First-principles data

Calculations on BaCu$_3$ (R$\bar{3}$m) (on the lattice of BaPt3) with DFT-PBEsol yield a DOS within ~0.2 eV of E$_F$ of 0.479 states/eV per atom, a direction-averaged Drude plasma frequency of 4.309 eV, an ab-plane unscreened plasma frequency of 4.938 eV, an intraband plasma energy for polarisation parallel to the c axis of 2.632 eV, a directionally averaged resistivity–mean free path product of 17.09 10⁻¹⁶ Ω m² and an in-plane ρ$_0$ × λ (⊥ c) of 13.67 10⁻¹⁶ Ω m².
With DFT-PBEsol, we obtain for Sr$_2$Cu$_3$Sn (R$\bar{3}$m) a DOS within ~0.2 eV of E$_F$ of 0.480 states/eV per atom, a VRH shear modulus G of 26.78 GPa, an E$_{Hill}$ of 69.60 GPa, a second-order elastic constant C$_{11}$ of 94.73 GPa, a second-order elastic constant C$_{12}$ of 33.60 GPa and a second-order elastic constant C$_{13}$ of 41.87 GPa.
With MS0, we obtain for TiSnSe$_2$Te$_2$ (C2/m) (on the lattice of HfSnSe2Te2) a DOS within ~0.2 eV of E$_F$ of 0.455 states/eV per atom.
With DFT (r2SCAN), we obtain for FeGeN$_2$ (P6$_3$/mmc) a DOS within ~0.2 eV of E$_F$ of 0.452 states/eV per atom, a spin polarization near the Fermi level of -32.32 % and a largest local spin magnetic moment μ$_{spin}$ of 1.834 μB.
With DFT (r2SCAN), we obtain for In$_5$N$_4$P (R3m) (at 10 GPa) a DOS within ~0.2 eV of E$_F$ of 0.060 states/eV per atom.
Calculations on Ni2CuAl (I4/mmm) (-1% biaxial strain in the (001) plane) with rev-vdW-DF2 yield a DOS within ~0.2 eV of E$_F$ of 0.344 states/eV per atom, an average band velocity magnitude at E$_F$ of 6.564 10⁵ m/s, a strain energy of 1.082 meV atom⁻¹ and a half-trace of the in-plane stress tensor (compression negative) of -1.299 GPa.
With HSE12s, we obtain for Ti$_2$ZnN (R$\bar{3}$m) a DOS within ~0.2 eV of E$_F$ of 0.430 states/eV per atom and an average band velocity magnitude at E$_F$ of 3.931 10⁵ m/s.
With hybrid DFT (HSE06), we obtain for CoPtNiAl$_3$ (P4mm) a DOS within ~0.2 eV of E$_F$ of 0.234 states/eV per atom.
Calculations on RuCu (P4mm) with HSE12 yield a DOS within ~0.2 eV of E$_F$ of 0.486 states/eV per atom.
With hybrid DFT (HSE06), we obtain for MgAu$_2$AgAl$_2$ (P$\bar{3}$m1) a DOS within ~0.2 eV of E$_F$ of 0.247 states/eV per atom.
With HSEsol, we obtain for cubic zirconium monocarbide (+1% uniaxial strain along [111]) a DOS within ~0.2 eV of E$_F$ of 0.106 states/eV per atom, a strain energy of 1.750 meV atom⁻¹ and a uniaxial stress (tension positive) of 4.357 GPa.
Calculations on TiNiIn$_5$ (P4/mmm) with AM05 yield a DOS within ~0.2 eV of E$_F$ of 0.650 states/eV per atom.
With DFT (r2SCAN), we obtain for AuSn (P$\bar{6}$m2) a DOS within ~0.2 eV of E$_F$ of 0.422 states/eV per atom and an average band velocity magnitude at E$_F$ of 10.96 10⁵ m/s.
With DFT (r2SCAN), we obtain for Ti$_2$RuSi$_2$ (Immm) (+0.8% biaxial strain in the (001) plane) a DOS within ~0.2 eV of E$_F$ of 0.644 states/eV per atom, a strain energy of 2.681 meV atom⁻¹ and a half-trace of the in-plane stress tensor (compression negative) of 3.534 GPa.
With MS2, we obtain for CuTiP2 (P4/nmm) (on the lattice of CuZrP2) (remark: doubtful: the average over energy may be far from the value at the Fermi level itself, and can even change the other way) a DOS within ~0.2 eV of E$_F$ of 0.382 states/eV per atom.
With DFT-PBEsol, we obtain for Si$_4$C$_3$Ge (P$\bar{4}$3m) a DOS within ~0.2 eV of E$_F$ of 0.144 states/eV per atom.
With DFT-PBEsol, we obtain for YFO (R$\bar{3}$c) (on the lattice of LaFeO3) a DOS within ~0.2 eV of E$_F$ of 0.676 states/eV per atom, a spin polarization near the Fermi level of -65.68 % and a largest local spin magnetic moment μ$_{spin}$ of 2.612 μB.
With N12, we obtain for ZrNb$_3$C$_3$ (R3m) (at 1.5 GPa) (remark: doubtful: the average over energy may be far from the value at the Fermi level itself, and can even change the other way) a DOS within ~0.2 eV of E$_F$ of 0.634 states/eV per atom.
With hybrid DFT (HSE06), we obtain for NiPt$_4$Al$_5$ (P4/mmm) a DOS within ~0.2 eV of E$_F$ of 0.294 states/eV per atom.
With DFT (r2SCAN), we obtain for Y2GaC (R-3m) a DOS within ~0.2 eV of E$_F$ of 0.749 states/eV per atom and an average band velocity magnitude at E$_F$ of 3.232 10⁵ m/s.
With optB86b-vdW, we obtain for Ti$_2$Mo (Fmmm) (on the lattice of V2Mo) a DOS within ~0.2 eV of E$_F$ of 1.442 states/eV per atom and an average band velocity magnitude at E$_F$ of 3.117 10⁵ m/s.
Calculations on SrYAl$_4$ (F$\bar{4}$3m) (+1% biaxial strain in the (110) plane) with DFT (LDA) yield a DOS within ~0.2 eV of E$_F$ of 0.569 states/eV per atom, a strain energy of 1.944 meV atom⁻¹ and a half-trace of the in-plane stress tensor (compression negative) of 1.467 GPa.
Calculations on nickel monoaluminide (P3m1) with DFT (r2SCAN) yield a DOS within ~0.2 eV of E$_F$ of 0.554 states/eV per atom, a direction-averaged Drude plasma frequency of 4.140 eV, an ab-plane unscreened plasma frequency of 4.171 eV, an intraband plasma energy for polarisation parallel to the c axis of 4.076 eV, a directionally averaged resistivity–mean free path product of 12.64 10⁻¹⁶ Ω m² and an in-plane ρ$_0$ × λ (⊥ c) of 11.50 10⁻¹⁶ Ω m².
Calculations on In$_2$SbSe (P4/mmm) with HISS yield a DOS within ~0.2 eV of E$_F$ of 0.272 states/eV per atom.
With HISS, we obtain for La$_2$Sb (P4/nmm) a DOS within ~0.2 eV of E$_F$ of 0.792 states/eV per atom.
Calculations on NbZrTa$_2$N$_4$ (Pmm2) (on the lattice of HfZrTa2N4) with AM05 yield a DOS within ~0.2 eV of E$_F$ of 0.327 states/eV per atom.
Calculations on V2Ni (Fmmm) with PBEsol+SOC yield a DOS within ~0.2 eV of E$_F$ of 1.011 states/eV per atom.
Calculations on CaIrPtSi$_2$ (I$\bar{4}$m2) with MS1 yield a DOS within ~0.2 eV of E$_F$ of 0.313 states/eV per atom.
Calculations on ZrS (P4/nmm) (-0.8% biaxial strain in the (110) plane) with optB88-vdW yield a DOS within ~0.2 eV of E$_F$ of 0.695 states/eV per atom, a strain energy of 2.338 meV atom⁻¹ and a half-trace of the in-plane stress tensor (compression negative) of -2.579 GPa.
Calculations on CaPdNiP$_2$ (I$\bar{4}$m2) (+3.6% uniaxial strain along [001]) with DFT (LDA) yield a DOS within ~0.2 eV of E$_F$ of 0.489 states/eV per atom.
Calculations on VNbWC$_3$ (I4mm) (+1% uniaxial strain along [100]) with hybrid DFT (HSE06) yield a DOS within ~0.2 eV of E$_F$ of 0.353 states/eV per atom, a strain energy of 1.739 meV atom⁻¹ and a uniaxial stress (tension positive) of 5.343 GPa.
Calculations on MgRhAgGa (F-43m) with hybrid DFT (HSE06) yield a DOS within ~0.2 eV of E$_F$ of 0.372 states/eV per atom, an average band velocity magnitude at E$_F$ of 8.994 10⁵ m/s, a VRH shear modulus G of 28.26 GPa, an E$_{Hill}$ of 78.71 GPa, a second-order elastic constant C$_{11}$ of 132.6 GPa and a second-order elastic constant C$_{12}$ of 117.0 GPa.